Computed values

| formula | system | method | remark | result |
|---|---|---|---|---|
| In-substituted SiGe (F-43m, Ge-site dopant fraction 6.25%, dopant concentration 1.5×10²¹ cm⁻³) | ordered alloy, periodic array of neutral dopants, at the undoped r2SCAN lattice, no spin-orbit coupling | DFT (r2SCAN) | not checked against measurements | free-hole count per dopant 1 |
| hexagonal SiC (4H, P6₃mc) containing 7.6×10²⁰ Al atoms/cm³ in place of 1.56% of the Si atoms | periodic array of neutral dopants, site beside 4 C (hexagonal), at the undoped r2SCAN lattice, site symmetry 3m, no spin-orbit coupling | DFT (r2SCAN) | not checked against measurements; another form is close in energy, and other methods may prefer it | free-hole count per dopant 1 |
| GaN (hexagonal, P63mc) with 2.78% Be occupancy on the Ga site (1.2×10²¹ cm⁻³) | periodic array of neutral dopants, at the undoped r2SCAN lattice, no spin-orbit coupling | LAK on r²SCAN geometries | not checked against measurements | free-hole count per dopant 1 |
| indium-doped germanium (Fd-3m) with a substitutional dopant concentration of 6.8×10²⁰ cm⁻³ (1.56 at.%) | periodic array of neutral dopants, at the undoped r2SCAN lattice, no spin-orbit coupling, conduction band edge taken at L | TASK on r²SCAN geometries | not checked against measurements | free-hole count per dopant 1 |
| F-43m InAs host with beryllium incorporated at 3.12% of the indium lattice positions (5.6×10²⁰ cm⁻³) | periodic array of neutral dopants, at the undoped r2SCAN+rVV10 lattice, no spin-orbit coupling | DFT (r2SCAN) | not checked against measurements | free-hole count per dopant 1 |
| F-43m InAs host with cadmium incorporated at 3.7% of the indium lattice positions (6.6×10²⁰ cm⁻³) | periodic array of neutral dopants, at the undoped r2SCAN+rVV10 lattice, no spin-orbit coupling | HSE06 on r²SCAN geometries | not checked against measurements | free-hole count per dopant 1; calculated undoped host band gap 0.394 eV |
| F-43m GaAs host with germanium incorporated at 1.56% of the arsenic lattice positions (3.4×10²⁰ cm⁻³) | periodic array of neutral dopants, at the undoped r2SCAN lattice, no spin-orbit coupling | LAK on r²SCAN geometries | not checked against measurements | free-hole count per dopant 1 |
| Si-substituted GaAs (F-43m, As-site dopant fraction 6.25%, dopant concentration 1.4×10²¹ cm⁻³) | periodic array of neutral dopants, at the undoped r2SCAN lattice, no spin-orbit coupling | LAK on r²SCAN geometries | not checked against measurements | free-hole count per dopant 1 |